DFT results

| Formula | Symmetry | Case | Functional | Remark | Result |
|---|---|---|---|---|---|
| Ru(0001), with a quarter layer of O in hcp hollows (2×2) | - | surface Ru atom (bonded to 9 Ru, and to Cl of the adsorbate; 1.2 Å below the adsorbate-free surface's top heavy atom) beside intact adsorbed Si(nPr)Cl3, coverage 0.99 per nm² | r²SCAN on r²SCAN+rVV10 geometries | at best metastable, as a reacted form is lower | ground-state Bader charge of Ru 0.05 e; Bader charge on Ru in the core-hole state, including the charge of the hole -0.23 e |
| chlorine-covered silicon (001)-2×1 surface with its in-plane lattice parameter changed by +1.5% | - | reaction SiCl2(g) + Cl* → SiCl3* (insertion in a surface bond) at a surface Si atom, 2.44 nm² cell | transition-state theory on ωB97M-V//r²SCAN+rVV10 | not checked against measurements | log rate (base 10, s⁻¹ per free site) with the gas at 1 Torr as the initial state, at 400 °C -0.8; log rate (base 10, s⁻¹ per free site) with the gas at 1 Torr as the initial state, at 600 °C -0.3; log rate (base 10, s⁻¹ per free site) with the gas at 1 Torr as the initial state, at 800 °C 0.1; log rate (base 10, s⁻¹ per free site) with the gas at 1 Torr as the initial state, at 1000 °C 0.4; lg(k/s⁻¹), adsorbed state → TS, at 400 °C 7.9; lg(k/s⁻¹), adsorbed state → TS, at 600 °C 8.7 |
| the reaction Rh(acac)(CO)2(g) + 3/2 CH3OH(g) → Rh(s) + 3/2 HCHO(g) + 3/2 C2H2(g) + 4 CO(g) + 7/2 H2(g) | - | acac: acetylacetonate | optB88-vdW//rev-vdW-DF2 | this method missed its lab check, putting depositions too far uphill | ΔE_elec of reaction 9.49 eV; free energy change of the reaction at 200 °C, 1 bar of each gas 2.91 eV; free energy change of the reaction at 300 °C, 1 bar of each gas 1.79 eV; free energy change of the reaction at 400 °C, 1 bar of each gas 0.66 eV |
| aqueous half-reaction [MoOF3(OH)(H2O)] + e⁻ ⇌ [MoOF3(OH)(H2O)]⁻ | - | - | ωB97M-V/C-PCM//B3LYP-D4 with no outer waters and a literature proton hydration energy | the same calculation in ωB97M-V/SMD missed its lab check | E° vs SHE 0.94 V |
| surface reaction Ni(CH3CH(CH3)NC(CH2)NCH(CH3)CH3)(ads) → Ni(ads) + CH3CH(CH3)NC(CH2)NCH(CH3)CH3(ads) on NiSi2(111) (Si termination) | - | - | r²SCAN+rVV10//rev-vdW-DF2 | this method puts whole depositions too far uphill | ΔE_r (each adsorbed species calculated separately) -0.38 eV |
| hydroxylated bixbyite In2O3(111) with 3.4×10¹⁴ cm⁻² bridging OH groups | - | reaction O-ZnEt* + H2O → O-Zn(OH)* + C2H6 (co-reactant's ligand exchange; following O-H* + ZnEt2 → O-ZnEt* + C2H6; the grafted Zn is bonded to one O and one OH of the surface), 1.78 nm² cell | transition-state theory on HSE06-D3(BJ)//r²SCAN+rVV10 | r2SCAN+rVV10 missed its lab check on barriers | lg(k/s⁻¹), adsorbed state → TS, at 400 °C 3.6 |
| reaction Ta((CH3)3CNH)(NH2)* + H* → Ta(NH2)* + (CH3)3CNH2* on N-terminated ε-TaN(10-11) | - | - | harmonic transition-state theory on optB88-vdW//rev-vdW-DF2 | the same calculation in rev-vdW-DF2 missed its lab check on barriers | base-10 logarithm of the per-site forward rate constant in s⁻¹ at 200 °C and unit coverages -9.6; base-10 logarithm of the per-site forward rate constant in s⁻¹ at 300 °C and unit coverages -5.5; base-10 logarithm of the per-site forward rate constant in s⁻¹ at 400 °C and unit coverages -2.6; lg(k_rev/s⁻¹) at 300 °C, site-normalised, unit coverages 5.4 |
| Sr2Cu2O5 | Pbam | r2SCAN structure, axes c < a < b | PBEsol + Boltzmann transport with a constant relaxation time | the same calculation in r2SCAN missed its lab check on Hall coefficients for a constant mean free path; it has a gap, or nearly one, in some functional, so may be no metal; the mean Hall coefficient's sign depends on the scattering that is assumed; so anisotropic that a polycrystal's value can lie far from the mean | ordinary low-field Hall coefficient R_H for B ∥ a at 295 K (negative for electrons) -15.7 ×10⁻¹⁰ m³/C; ordinary Hall coefficient R_0 at 295 K in a weak field parallel to b (negative for electron-like carriers) -11.7 ×10⁻¹⁰ m³/C; normal Hall coefficient at 295 K in a weak magnetic field parallel to c (negative for n-type conduction) 17.2 ×10⁻¹⁰ m³/C; orientationally averaged weak-field ordinary Hall coefficient at 295 K -3.39 ×10⁻¹⁰ m³/C |
| gaseous tris(dimethylamido)aluminium dimer ([Al(NMe2)3]2) | - | N atom (bonded to 2 C and Al; one of 4 alike), isolated molecule | r²SCAN+rVV10 | - | bonded N–C distance 1.44 Å; bonded N–Al distance 1.80 Å |
| amorphous In-Ga-Zn oxide (In:Ga:Zn = 2:1:1) | - | 18 Zn atoms, defect-free, quenched sample 5 | LAK on r²SCAN geometries | such values missed their lab check; a learned potential made the glass | absolute zinc-67 quadrupolar coupling C_Q averaged over all zinc atoms 20.3 MHz; ⟨abs(C_Q)⟩ of ⁶⁷Zn over the 16 sites with 4 Zn–O bonds each 19.6 MHz |
| OH-terminated amorphous HfO2 (6.7 OH nm⁻²) | - | H2O adsorbed on a full inhibitor layer of 3-hexyne (bound by hexyne + H* → C6H11*; 2.5 per nm²), 1.19 nm² cell | rev-vdW-DF2//r²SCAN+rVV10 | r2SCAN+rVV10 missed its lab check on layers' densities and losses; one patch of a glass that a learned potential made | energy of molecular adsorption, with negative values meaning bound -0.90 eV |
| first intermediate in the aqueous cleavage of the Si-O bond of Si(OSiH3)2(OCH3)-OSiH3 (a cluster model of SiO2) by acid hydrolysis with H3O⁺ | - | 3 further explicit waters, etchant at 1 mol/L, associative path; at this point: adduct | B3LYP-D4/C-PCM | - | d(Si–O) for the bond to the leaving group 1.632 Å |